First-principles data

With RPBE//rev-vdW-DF2, we obtain for cyclo[CH(SiH2)CHCHCHCH]* → Cp(ads) + SiH2* on the Si-terminated (111) surface of CoSi2 (remark: not checked against measurements) a reaction energy (each species adsorbed separately) of -0.17 eV.
Calculations on dissociation of adsorbed SiHF2 into SiF2* and H* on Si-terminated NiSi2(111) with rev-vdW-DF2 (remark: not checked against measurements) yield a reaction energy (each species adsorbed separately) of 0.22 eV.
Calculations on the reaction CH3OH* → CH2OH* + H* on Ir(111) precovered with 13.6 F per nm² (1.03 nm² cell) with r2SCAN+rVV10//rev-vdW-DF2 (remark: not checked against measurements) yield a reaction energy (each species adsorbed separately) of -0.06 eV.
Calculations on the reaction Ru(cymene)(chd)* + O* → Ru(cyclo[CH2CHCHCHCHCH])(cymene)* + OH* on Ru(0001) (chd: 1,3-cyclohexadiene, cymene: p-cymene) with r2SCAN+rVV10//rev-vdW-DF2 (remark: this method puts whole depositions too far uphill) yield a reaction energy (each species adsorbed separately) of -2.04 eV.
With r2SCAN+rVV10//rev-vdW-DF2, we obtain for the elementary step AlHI2* → AlI2* + H* on the Al-terminated (110) surface of γ-TiAl (remark: this method puts whole depositions too far uphill; the slab's lower magnetic state isn't used) a reaction energy (each species adsorbed separately) of -0.49 eV.
Calculations on the reaction [I]* + Hf(NMe2)4 → NMe2* + [I]Hf(NMe2)3 (Hf(NMe2)4 = tetrakis(dimethylamido)hafnium) at a full inhibitor layer of iodoethane (bound by EtI → C2H4* + I* + ½ H2; 2.7 per nm²) on clean tungsten (110) surface (1.48 nm² cell) with optB88-vdW//r2SCAN+rVV10 (remark: not checked against measurements; the separated products may be too high) yield a reaction energy (from the separated reactants to the separated products) of 0.64 eV.
Calculations on the surface step AlH3(N(CH3)3)* → AlH2(N(CH3)3)* + H* on the Al-terminated Al3Ta(110) surface with r2SCAN+rVV10//rev-vdW-DF2 (remark: this method puts whole depositions too far uphill) yield a reaction energy (each species adsorbed separately) of 0.35 eV.
With optB88-vdW//rev-vdW-DF2, we obtain for SiH3OC(CH3)(CHC(CH3)(O))(ads) → SiH2OC(CH3)(CHC(CH3)(O))(ads) + H(ads) on Rh(211) (remark: not checked against measurements; a lower, chelated state may have been missed) a reaction energy (each species adsorbed separately) of -1.63 eV.